Computed values

Calculations on Hf substituting for Y in thortveitite-type YDS (1 in 6) with r2SCAN yield a lattice constant a of 6.885 Å, a lattice constant b of 9.027 Å, a lattice constant c of 4.644 Å, a mean distance from the doped site to its 6 nearest neighbours of 2.177 Å and a change in volume per atom of -1.593 %.

With r2SCAN, we obtain for V3WCr (C2/m, No. 12) a lattice constant a of 15.21 Å, a lattice constant b of 2.985 Å, a lattice constant c of 6.004 Å, a density of 9.665 g/cm³, a mean distance to the nearest neighbour of 2.553 Å and a β of the conventional cell of 101.6 °.

Experiment gives KNbO3 (Pm-3m) a = 4.021 Å (cubic perovskite, cubic phase, above Curie temperature) and a density of 4.634 g/cm³ (cubic perovskite, calculated from crystal structure). Calculations on cubic perovskite potassium niobium oxide with HSE06 yield a lattice constant a of 3.980 Å, a density of 4.741 g/cm³, a mean distance to the nearest neighbour of 2.155 Å and a mean distance from Nb to its 6 nearest neighbours of 1.990 Å.

Calculations on Sb substituting for Si in W2Mo4C5Si (P3m1, No. 156) (1 in 4) with r2SCAN yield a lattice constant a of 2.940 Å, a lattice constant c of 17.99 Å, a mean distance from the doped site to its 6 nearest neighbours of 2.643 Å and a change in volume per atom of 1.349 %.

With r2SCAN, we obtain for Sr2AuIn6 (P-3) a lattice constant a of 6.544 Å and a lattice constant c of 6.536 Å.

Calculations on Pb substituting for Na in NaAg2AlF6 (R-3) (1 in 4) with r2SCAN yield a lattice constant a of 5.743 Å, a lattice constant c of 13.49 Å, a mean distance from the doped site to its 6 nearest neighbours of 2.470 Å and a change in volume per atom of 3.785 %.

Calculations on Ta substituting for Nb in YNbN2 (P63/mmc) (1 in 8) with r2SCAN yield a lattice constant a of 3.187 Å, a lattice constant c of 11.06 Å, a mean distance from the doped site to its 6 nearest neighbours of 2.234 Å and a change in volume per atom of -0.106 %.

With PBEsol, we obtain for Bi2Si3O9 (P63/m, No. 176) a lattice constant a of 6.804 Å and a lattice constant c of 9.594 Å.

With PBEsol, we obtain for Si substituting for Ga (site 2 of 3) in Sr2Au3Ga4Sb (C222) (1 in 12) (remark: doubtful: the k-mesh, or the interpolation on it, may be too coarse) a lattice constant a of 6.291 Å and a lattice constant b of 6.320 Å.

Measurements on Al2SiO5 (β) find a density of 3.25 g/cm³. Calculations on Al2SiO5 (Cmcm, No. 63) with HSE06 yield a lattice constant a of 3.529 Å, a lattice constant b of 9.170 Å, a lattice constant c of 9.061 Å, a density of 3.670 g/cm³, a mean distance to the nearest neighbour of 1.773 Å and a mean distance from Si to its 6 nearest neighbours of 1.795 Å.

Calculations on LaRhPtAl2 (P4/nmm, No. 129) with r2SCAN yield a lattice constant a of 4.362 Å and a lattice constant c of 10.03 Å.

Calculations on Zn substituting for Ge (site 1 of 3) in La2Cu4Ge3As (P4mm, No. 99) (1 in 9) with r2SCAN yield a lattice constant a of 4.212 Å, a lattice constant c of 10.22 Å, a mean distance from the doped site to its 5 nearest neighbours of 2.474 Å and a change in volume per atom of 0.017 %.